{"compound": "Li4UO5", "space_group": "I4/m", "method": "DFT (r2SCAN)", "density [g/cm³]": 5.78, "energy above competing phases [meV/atom]": -21, "cohesive energy [eV/atom]": 5.31}
{"compound": "technetium(IV) chloride (TcCl₄)", "space_group": "I4/mmm", "method": "r2SCAN+rVV10", "density [g/cm³]": 3.39, "energy above competing phases [meV/atom]": 246, "cohesive energy [eV/atom]": 3.17, "states at Fermi level [per eV per atom]": 0.40, "experiment": "TcCl4 (Pbca): density 3.3 g/cm³"}
{"compound": "CuO", "space_group": "P42/m", "method": "DFT (r2SCAN)", "density [g/cm³]": 6.61, "experiment": "CuO (C2/c): density 6.4 g/cm³ (293 to 298 K)"}
{"compound": "Ga₃MnAs₄", "space_group": "I4̄2m", "method": "DFT-PBE", "density [g/cm³]": 4.96, "energy above competing phases [meV/atom]": 135, "cohesive energy [eV/atom]": 3.15, "states at Fermi level [per eV per atom]": 0.28}